Calculated properties

| formula | system | theory | remark | core-level C 1s binding-energy shift (relative to C bonded to H and 2 N in gaseous triazole, 1.32 and 1.34 Å from its heavy neighbours) [eV] |
|---|---|---|---|---|
| amorphous SiO2 with 4.1 F atoms/nm² | C atom (bonded to H and 2 N; C-N 1.32 to 1.33 Å) of intact adsorbed 1,2,4-triazole, areal coverage of 0.69 per square nanometer | HSE06 ΔSCF on r²SCAN+rVV10 geometries | not checked against measurements; one small patch, and a learned potential made the glass; the surface is metastable, as it has a lower form | 0.96 |